First-principles data

A tin substitutional on gallium paired with a zinc substitutional on gallium in beta-Ga2O3 (in its lowest form at each charge) was studied in hybrid DFT (HSE06) (remark: the pair may not be bound; the supercell may bias an open shell's anisotropy; its two charges lie on unlike sites or axes; not checked against measurements), where its ε(+2/+1) − E_VBM at ΔV/V = -1.5% (hydrostatic) equals 0.314 eV, its ε(+2/+1) − E_VBM at ΔV/V = +1.5% (hydrostatic) equals 0.392 eV, its ε(+2/+1) − E_VBM at -2% biaxial (001) strain equals 0.212 eV, its CTL (+2/+1) referenced to the valence band edge at -1% strain, uniaxial loading along [100] equals 0.310 eV and its CTL (+2/+1) referenced to the valence band edge at +1% strain, uniaxial loading along [100] equals 0.396 eV. Ge/Sn co-substituted Pca2₁ ZrO2 (Ge on 3.12% of cation sites, Sn on 3.12% of cation sites) (stress-free, one quasi-random Zr30GeSnO64 cell) was studied in DFT (LDA), where its ⟨ε^S⟩, static relative permittivity equals 24.9, its εaa(0) at fixed strain, a being the long axis equals 20.8, its εb at fixed strain (static) equals 26.7 and its static relative permittivity εr along the polar c-axis at constant strain equals 27.0. HfO2 (polar orthorhombic Pca2₁) doped with Al on 12.5% of the cation sublattice and charge-balanced by vacancies on 3.12% of O sites ((001) film at 0% biaxial strain, one quasi-random Hf28Al4O62 cell, lowest unconstrained path found for polarization reversal in 32 formula units) was studied in HSE06 on r2SCAN+rVV10 geometries (remark: a more distorted form of the stress-free polar phase is lower), where its calculated Eg (at the transition state) equals 5.8 eV. a freestanding ZrO2 membrane with (111) faces and 5 cation layers, derived from the cubic Fm-3m polymorph (with 2 × (O replaced by 2 F) on each face per 45 Å² cell) was studied in r2SCAN+rVV10 (remark: not checked against measurements; the film left that phase as it relaxed, and what it became depends on the search), where its mean d(M–O_4c) at the surface equals 2.26 angstrom and its mean net Bader charge of surface O coordinated to 4 metal atoms equals -1.35 e. Within DFT-PBEsol, Co [P63/mmc] (in shear on (11-20) along [0001], other stresses relaxed) (remark: past the first instability in PBEsol) is found to have a min. Co-Co distance at max. stress (neighbors defined at zero strain) of 2.34 angstrom and a maximum Co-Co distance at maximum stress among pairs that are neighbors at zero strain of 2.65 angstrom. the reaction MoCp(CO)2(NO)* → MoCp(CO)2* + NO* on Mo(110) precovered with 11.4 O per nm² (1.75 nm² cell) was studied in harmonic transition-state theory on rev-vdW-DF2 (remark: this method missed its lab check on clean surfaces' barriers; the layer has a lower arrangement that the search missed; the layer rearranges into a higher form than its reference, and a lower one may exist; may be too fast, as any rise to the separated fragments isn't counted), where its log10 of the reactive sticking coefficient at 300 °C, neglecting site blocking by the layer equals 0.0. perovskite-phase SrZrO3 with 2 scandium substituted for zirconium and 1 oxygen vacancy for every 8 formula units (lowest arrangement found, stress-free, space group Pm, pseudocubic axes a ≤ b ≤ c) was studied in DFT (LDA) (remark: not checked against measurements), where its a equals 4.039 angstrom, its cell parameter along the b axis equals 4.042 angstrom, its c equals 4.050 angstrom, its formula-unit volume equals 66.12 Å³, its average inter-octahedral bond angle at the shared anions equals 154.8 degrees and its maximum deviation of the cell angles from 90° equals 0.4 degrees. Within DFT (r2SCAN), a Zn atom (bonded to 5 O; 3.64 Å from the defect) at an O vacancy holding one H (charge -1; as H on metal; the missing O was bonded to 4 Zn; nearest metals Zn at 1.6 Å, Zn at 1.8 Å, Zn at 1.8 Å, Zn at 2.3 Å and Zn at 3.1 Å) in amorphous InGaZnO_x (In/Ga/Zn molar ratio 1/3/6) (remark: such values missed their lab check; a learned potential made the glass; metals trap two of the electrons, and in HSE06 such forms are almost never as stable as charge +1) is found to have a ⁶⁷Zn NMR quadrupolar coupling parameter C_Q of -18.0 MHz and an electric-field-gradient (EFG) asymmetry η of 0.68. Within r2SCAN+rVV10, NO adsorbed on Si0.5Ge0.5(100)-(2×1), with one Cl on each dimer atom (coverage 0.82 per nm², intact) (remark: the gap nearly closes, so it's sensitive to the cell and method; one random arrangement of the alloy; at best metastable, as a reacted form is lower in r2SCAN+rVV10) is found to have a Bader net charge on the adsorbed molecule or its fragments of 0.00 e, a shift in the local vacuum level above the surface upon adsorption of -0.08 eV and a magnitude of the net Hirshfeld spin moment on the adsorbate of 0.94 μ_B. Within PBEsol on HSE06 geometries, a fluorine substitutional on oxygen paired with a hafnium substitutional on aluminum in corundum (Al2O3) (charge +1, spin 1/2, about C1 symmetry, nucleus: Al with 5 O at 1.77 to 2.03 Å, 2.8 Å from the atom with the most spin) is found to have a Voronoi atomic spin population ρ of 0.134 electrons. A carbon substitutional on nitrogen paired with a sulfur substitutional on nitrogen in wurtzite AlN [P63mc] (charge +1, spin 1/2, about Cs symmetry, nucleus: Al with 3 N at 1.88 to 1.90 Å and 1 C at 1.94 Å, 1.94 Å from the atom with the most spin, mean of 2 alike) was studied in DD-PBE0 on HSE06 geometries (remark: the isotropic part lacks core polarization), where its isotropic hyperfine parameter a for ²⁷Al equals -26.9 MHz and its ²⁷Al dipolar hyperfine coupling b (A∥ = a_iso + 2b) equals 0.43 MHz. Within HSE06 on r2SCAN+rVV10 geometries, P-doped layered hexagonal Al0.67Sc0.33N, held flat, with P on 2.08% of anion sites (stress-free, one quasi-random Al32Sc16PN47 cell) (remark: not checked against measurements) is found to have an energy difference from the wurtzite phase, E − E_wurtzite of 115.1 meV per formula unit. the addition channel of the gas-phase MoOCl3 + SiH2Cl2 reaction leading to Mo(SiH2ClO)Cl4 was studied in r2SCAN-D4//ωB97X-D3(BJ) (remark: not checked against measurements), where its enthalpy change of the reaction at 298 K equals -28.8 kJ mol⁻¹. Within hybrid DFT (HSE06), a silver substitutional on hafnium in baddeleyite-type HfO2 (charge 0, spin 1/2, about C1 symmetry, nucleus: Hf with 7 O at 2.07 to 2.16 Å, 2.07 Å from the atom with the most spin) (remark: the isotropic part lacks core polarization) is found to have an isotropic hyperfine coupling constant of ¹⁷⁷Hf of -23.8 MHz and a ¹⁷⁷Hf anisotropic hyperfine parameter b (A∥ = a + 2b) of 0.65 MHz. Si-Si cleavage by NH2O⁻(aq) in silicon modeled as the SiH3-SiH3 cluster (3 further explicit waters, etchant at 1 mol/L, associative path) was studied in DLPNO-CCSD(T)/CBS//B3LYP-D4 plus ωB97M-V/SMD solvation (remark: this method missed its lab check), where its ΔG of the reactant complex vs. separated reactants (25 °C) equals 23.6 kJ mol⁻¹, its Gibbs energy change from the separated reactants to the first intermediate (adduct) at 25 °C equals 11.4 kJ mol⁻¹, its Gibbs free energy of the second intermediate (bond cleaved, new group on the central atom) relative to the separated reactants at 25 °C equals 45.1 kJ mol⁻¹, its ΔG(TS3, H transfer) vs. separated reactants at 25 °C equals 49.1 kJ mol⁻¹ and its Gibbs energy ΔG of the post-reactive complex relative to the reactants at infinite separation (25 °C) equals -74.9 kJ mol⁻¹. Within DFT (r2SCAN), an O atom (bonded to 1 In, 1 Ga and 1 Zn; 3.94 Å from the defect) at an O vacancy holding one H (charge -1; as H on metal; the missing O was bonded to 3 In; nearest metals In at 1.9 Å, In at 2.0 Å, In at 2.4 Å, In at 3.0 Å and Ga at 3.5 Å) in amorphous InGaZnO_x (In/Ga/Zn molar ratio 3/2/1) (remark: not checked against measurements; a learned potential made the glass; metals trap two of the electrons, and in HSE06 such forms are almost never as stable as charge +1; without the cell's charged background, about 0.2 eV higher per unit of positive charge; with the core hole its sign may differ) is found to have an O 1s BE shift (initial state only) vs. mean O BE of the defect-free film of -0.74 eV and an initial-state O 1s core-level binding energy shift relative to the same atom in the defect-free structure of -0.07 eV. the aqueous cleavage of the Si-N bond of SiCl(OH)2-NHSiH3 (a cluster model of nitride with leftover Cl) by F⁻ with NH4⁺ (3 further explicit waters, etchant at 1 mol/L, its parts already together, associative path) was studied in ωB97M-V/C-PCM//B3LYP-D4 (remark: this method missed its lab check; the change with temperature is unreliable; ωB97M-V's Si-N barriers are far below those from measured etch rates), where its per-bond log10 TST rate (rate in s⁻¹) for 1 M preassociated etchant at T = 80 °C equals 2.9. Within DFT (r2SCAN), a lanthanum substitutional on hafnium paired with a tantalum substitutional on hafnium in HfZrO4 [Pc] (polar orthorhombic phase, Hf and Zr in alternate (001) planes, charge 0) (remark: such values missed their lab check) is found to have an initial-state O 1s core-level shift ΔEB with respect to the perfect crystal for the atom at 1.0 Å from the defect centre of 0.48 eV, an initial-state O 1s core-level shift ΔEB with respect to the perfect crystal for the atom at 2.2 Å from the defect centre of -0.19 eV, an initial-state O 1s core-level binding energy shift relative to pristine bulk for an atom 2.5 Å from the defect center (3rd highest value among 3 inequivalent site types at that distance) of -0.30 eV, an initial-state O 1s core-level binding energy shift relative to the pristine crystal for an atom 2.5 Å from the defect center (2nd highest value among 3 inequivalent site types at that distance) of 0.29 eV, an initial-state O 1s core-level binding-energy shift relative to the perfect crystal (single atom 2.5 Å from the defect center, highest value among 3 inequivalent sites at that distance) of 0.35 eV and an initial-state O 1s core-level shift ΔEB with respect to the perfect crystal for the atom at 2.6 Å from the defect centre of 0.04 eV. Within HSE06 ΔSCF on r2SCAN geometries, the metal atom (of those within 4 Å) whose 1s level changes most at an O vacancy (charge +2) in amorphous InGaZnO_x (In/Ga/Zn molar ratio 1/1/4) (remark: not checked against measurements; a learned potential made the glass; some sites include a lasting rearrangement of the glass) is found to have a 1σ width of the In 3d core-level shift (CLS) distribution for the 6 sites where that species is In of 0.17 eV and a 1σ width of the Zn 2p core-level shift (CLS) distribution for the 17 sites where that species is Zn of 0.30 eV. Within harmonic transition-state theory on r2SCAN+rVV10//rev-vdW-DF2, CH2NH(ads) → CHNH(ads) + H(ads) on Al-terminated D023-ZrAl3(110) (remark: the same calculation in rev-vdW-DF2 missed its lab check on barriers) is found to have a log10(k1/s⁻¹), forward step, T = 200 °C of 5.9, a log10(k1/s⁻¹), forward step, T = 300 °C of 7.2, a log10(k1/s⁻¹), forward step, T = 400 °C of 8.1, a log₁₀(k_−1/s⁻¹), reverse step, per site with θ = 1 for each reacting adsorbate, T = 300 °C of 6.7 and a log10 of the probability of reaction per surface impingement from the gas at 300 °C of 0.0. the dissociation SiH2Cl2* → SiH2Cl* + Cl* on the mixed Ni/Si-terminated NiSi(111) surface precovered with 1.9 dmap per nm² (1.54 nm² cell, dmap: 1-dimethylamino-2-propoxide) was studied in optB88-vdW//rev-vdW-DF2 (remark: the same calculation in rev-vdW-DF2 missed its lab check on clean surfaces' barriers; the layer has a lower arrangement that the search missed; the barrier may be too high, as the path starts above the reactants' lowest state; only an estimate, as no saddle converged; the clean surface's cell may differ in width; the clean surface's value is doubtful; it binds differently on the clean surface), where its ETS(covered) − ETS(clean), both relative to the gas phase equals 0.23 eV. Within r2SCAN+rVV10, an isolated Al adatom on Pt(111) under 3% biaxial tensile strain (remark: not checked against measurements; the slab's magnetism may be an artefact) is found to have an adatom migration barrier for hopping in the most favourable direction of 0.276 eV and an E_exch, barrier for swapping with a top-layer atom of 0.691 eV. Randomly placed W atoms on Rh sites in RhAl [Pm-3m] (11.8 per 100 lattice sites, or 24% of the Rh sites) was studied in r2SCAN on PBEsol geometries, where its Fermi-level DOS per atom equals 0.33 states/(eV atom). the Si–F bond-breaking reaction of Si(OH)3-F with water in the aqueous phase (6 further explicit waters, in pure water, associative path) was studied in LC-ωPBE-D3(BJ)/SMD//B3LYP-D4 (remark: this method missed its lab check), where its ΔG of the reactant complex vs. separated reactants (25 °C) equals 4.8 kJ mol⁻¹, its first transition-state free energy referenced to the reactants at infinite separation (silicon–oxygen bond formation, 25 °C) equals 39.0 kJ mol⁻¹, its Gibbs energy change from the separated reactants to the first intermediate (adduct) at 25 °C equals 29.4 kJ mol⁻¹, its relative free energy at 25 °C of the adduct formed as the second intermediate, with the sum of the isolated reactants set to zero equals 43.8 kJ mol⁻¹, its ΔG(TS3, Si–F cleavage) vs. separated reactants at 25 °C equals 64.4 kJ mol⁻¹ and its Gibbs energy ΔG of the post-reactive complex relative to the reactants at infinite separation (25 °C) equals 19.3 kJ mol⁻¹. Within r2SCAN+rVV10, layered hexagonal ZnO, held flat, with Al substituted on 4.17% of cation sites and 2.08% of cation sites left vacant for charge compensation (stress-free, one quasi-random Zn45Al2O48 cell) is found to have a crystal volume per cation-sublattice site of 22.20 Å³ and a c/a ratio of 1.300. Al(CH2CHCH2)(C2H5) adspecies on the Al termination of NiAl(100) was studied in RPBE//rev-vdW-DF2 (remark: the same calculation in rev-vdW-DF2 missed its lab check; some starts fell apart, so it may be short-lived), where its formation energy referenced to solid Al and gas-phase CH4 and H2 equals 3.72 eV. Within optB88-vdW//rev-vdW-DF2, the reaction Rh(acac)(cod)* → Rh(cyclo[CH2CH2CHCHCH2CHCHCH])(acac)* + H* on Rh(111) precovered with 5.7 CO per nm² (1.57 nm² cell, acac: acetylacetonate, cod: 1,5-cyclooctadiene) (remark: the same calculation in rev-vdW-DF2 missed its lab check on clean surfaces' barriers) is found to have an activation energy (Ea) relative to the adsorbed reactant state of 0.91 eV and an ETS(covered) − ETS(clean), both relative to the gas phase of -0.37 eV. A substitutional platinum impurity in diamond-cubic Ge [Fd-3m] (at the measured lattice, charge +1, spin 1/2, about C3v symmetry, nucleus: Ge with 4 Ge at 2.45 Å, 8.05 Å from the atom with the most spin, mean of 3 alike) was studied in hybrid DFT (HSE06) (remark: sensitive to the k-mesh; rough, as it's sensitive to the k-mesh; the isotropic part lacks core polarization), where its isotropic component of the germanium-73 hyperfine tensor equals -6.78 MHz and its uniaxial part (A∥ − A_iso)/2 of the Ge-73 hyperfine tensor equals -0.29 MHz. the Al–EtCp bond-breaking step Al(N(CH₃)₂)2(EtCp)* → Al(N(CH₃)₂)2* + EtCp* on Al/Ir-terminated IrAl(110) was studied in RPBE//rev-vdW-DF2 (remark: an adsorbate's ring lies on the surface, and has nearly left its metal), where its activation energy (Ea) relative to the adsorbed reactant state equals 0.60 eV. Within ωB97X-D3(BJ), the transition state for the gas-phase protolysis reaction MoCl2F3 + HF → MoClF4 + HCl (doublet path) is found to have a forming H–Cl bond length of 1.50 angstrom and a Mayer bond order of the forming H-Cl bond of 0.56. Within ωB97M-V/C-PCM//B3LYP-D4, the aqueous-phase reaction of OH⁻/N(CH3)4⁺ with the low-k OSG model cluster Si(OSiH3)(OH)2–CH3 that breaks the Si–C bond (3 further explicit waters, etchant at 1 mol/L, its parts already together, associative path) (remark: this method missed its lab check; the change with temperature is unreliable; B3LYP-D4 and ωB97M-V disagree, so the saddle may be misplaced) is found to have a per-bond log10 TST rate (rate in s⁻¹) for 1 M preassociated etchant at T = 80 °C of -5.8. Within PBE0-D3(BJ)/SMD//B3LYP-D4, the aqueous cleavage of the Si-H bond of Si(OH)3-H by OH⁻ with N(CH3)4⁺ (3 further explicit waters, etchant at 1 mol/L, its parts already together, associative path) (remark: this method missed its lab check; B3LYP-D4 and ωB97M-V disagree, so the saddle may be misplaced) is found to have a Δ‡G at 25 °C (greatest increase from the reactants or any preceding local minimum) of 56.4 kJ mol⁻¹ and a per-bond log10 TST rate (rate in s⁻¹) for 1 M preassociated etchant at T = 25 °C of 2.9.